DFT results

- thermal ALD of CoAl on Al/Co-terminated CoAl(110) from Co(acac)2, then Al(CH3CH(CH2)CH3)3, doses: 10 Pa for 2 s then 100 Pa for 10 s, with 5 s purges, acac: acetylacetonate: a mean-field microkinetic model on RPBE//rev-vdW-DF2 (worse than guessing on published processes) (remark: this model missed its lab check; the model has no sink for the precursor's carbon, so any that stays limits growth; no growth of CoAl; that may be false, as this functional puts deposition too far uphill) net growth per cycle of aluminum at a deposition temperature of 100 °C 0.00 atoms/nm², net growth per cycle of cobalt at a deposition temperature of 100 °C 0.00 atoms/nm², net growth per cycle of aluminum at a deposition temperature of 200 °C 0.00 atoms/nm², net growth per cycle of cobalt at a deposition temperature of 200 °C 0.00 atoms/nm², net growth per cycle of aluminum at a deposition temperature of 300 °C 0.00 atoms/nm², net growth per cycle of cobalt at a deposition temperature of 300 °C 0.00 atoms/nm²
- thermal ALD of RuAl on Al-terminated RuAl(100) from Ru(EtCp)2, then Al(CH3)3, then H2, doses: 10 Pa for 2 s then 100 Pa for 10 s then 100 Pa for 10 s, with 5 s purges: a mean-field microkinetic model on RPBE//rev-vdW-DF2 (worse than guessing on published processes) (remark: this model missed its lab check; depends on steps whose barriers are unknown; the model has no sink for the precursor's carbon, so any that stays limits growth; no growth of RuAl; that may be false, as this functional puts deposition too far uphill) net growth per cycle of aluminum at a deposition temperature of 100 °C 0.00 atoms/nm², net growth per cycle of ruthenium at a deposition temperature of 100 °C 0.00 atoms/nm²
- Rh(acac)(CO)2/AlCl3/H2 thermal ALD process for RhAl on Al/Rh-terminated RhAl(110), doses: 10 Pa for 2 s then 100 Pa for 10 s then 100 Pa for 10 s, with 5 s purges, acac: acetylacetonate: a mean-field microkinetic model on optB88-vdW//rev-vdW-DF2 (worse than guessing on published processes) (remark: this model missed its lab check; the model has no sink for the precursor's carbon, so any that stays limits growth; saturation is unsure, as dense layers rebuild the surface; self-limited growth, with solid Al2O3 favoured) net growth per cycle of aluminum at a deposition temperature of 300 °C 0.40 atoms/nm², net growth per cycle of rhodium at a deposition temperature of 300 °C 0.40 atoms/nm², net growth per cycle of aluminum at a deposition temperature of 400 °C 1.3 atoms/nm², net growth per cycle of rhodium at a deposition temperature of 400 °C 1.6 atoms/nm²
- thermal atomic layer deposition of Al3Ti from sequential pulses of TiI4 and AlH3(N(CH3)3) on the Al-terminated Al3Ti(110) surface, doses: 10 Pa for 2 s then 100 Pa for 10 s, with 5 s purges: a mean-field microkinetic model on RPBE//rev-vdW-DF2 (worse than guessing on published processes) (remark: this model missed its lab check; some by-products' volatility is assumed; saturation is unsure, as dense layers rebuild the surface; the cycles deposit an excess of the co-reactant's metal; the amount may depend on the film's assumed reach; the co-reactant alone keeps depositing its own metal) net growth per cycle of aluminum at a deposition temperature of 300 °C 1.6e+06 atoms/nm², net growth per cycle of titanium at a deposition temperature of 300 °C 0.00 atoms/nm², net growth per cycle of aluminum at a deposition temperature of 400 °C 720000 atoms/nm², net growth per cycle of titanium at a deposition temperature of 400 °C 0.00 atoms/nm²
- thermal TiAl ALD with the precursor Ti(C6H6)2 followed by the co-reactant Al(C2H5)3 on aluminum-terminated γ-phase TiAl(110), doses: 10 Pa for 2 s then 100 Pa for 10 s, with 5 s purges: a mean-field microkinetic model on RPBE//rev-vdW-DF2 (worse than guessing on published processes) (remark: this model missed its lab check; the model has no sink for the precursor's carbon, so any that stays limits growth; saturation is unsure, as dense layers rebuild the surface; no growth of TiAl, with solid TiC favoured; that may be false, as this functional puts deposition too far uphill) net growth per cycle of aluminum at a deposition temperature of 200 °C 0.00 atoms/nm², net growth per cycle of titanium at a deposition temperature of 200 °C 0.00 atoms/nm²
- thermal ALD of Al3Ta on Al-terminated Al3Ta(110) from Ta((CH3)3CN)(N(CH3)2)3, then AlI3, then H2, doses: 10 Pa for 2 s then 100 Pa for 10 s then 100 Pa for 10 s, with 5 s purges: a mean-field microkinetic model on rev-vdW-DF2 (worse than guessing on published processes) (remark: this model missed its lab check; growth from the precursor alone may be false; the model has no sink for the precursor's carbon, so any that stays limits growth; some by-products' volatility is assumed; saturation is unsure, as dense layers rebuild the surface; no growth of Al3Ta, with solid TaC favoured; that may be false, as this functional puts deposition too far uphill) net growth per cycle of aluminum at a deposition temperature of 100 °C 0.00 atoms/nm², net growth per cycle of tantalum at a deposition temperature of 100 °C 0.00 atoms/nm²
- AB-type thermal NiAl ALD on Al/Ni-terminated NiAl(110) with Ni(CH2CHCH2)2 as pulse A and AlH3(N(CH3)3) as pulse B, doses: 10 Pa for 2 s then 100 Pa for 10 s, with 5 s purges: a mean-field microkinetic model on optB88-vdW//rev-vdW-DF2 (worse than guessing on published processes) (remark: this model missed its lab check; growth from the precursor alone may be false; the model has no sink for the precursor's carbon, so any that stays limits growth; the cycles deposit an excess of the co-reactant's metal, off the film's composition, with solid Al4C3 favoured; the co-reactant alone keeps depositing its own metal) net growth per cycle of aluminum at a deposition temperature of 200 °C 1.3e+07 atoms/nm², net growth per cycle of nickel at a deposition temperature of 200 °C 3.1 atoms/nm²
- thermal ALD of CuAl2 on Al-terminated θ-CuAl2(001) from Cu(hfac)(vtms), then Al(CH3CH(CH2)CH3)3, doses: 10 Pa for 2 s then 100 Pa for 10 s, with 5 s purges, hfac: hexafluoroacetylacetonate, vtms: vinyltrimethylsilane, SiC5H12: a mean-field microkinetic model on rev-vdW-DF2 (worse than guessing on published processes) (remark: this model missed its lab check; the model has no sink for the precursor's carbon, so any that stays limits growth; saturation is unsure, as dense layers rebuild the surface; the cycles deposit an excess of the co-reactant's metal, with solid C favoured; the co-reactant alone keeps depositing its own metal) net growth per cycle of aluminum at a deposition temperature of 400 °C 200 atoms/nm², net growth per cycle of copper at a deposition temperature of 400 °C 0.033 atoms/nm²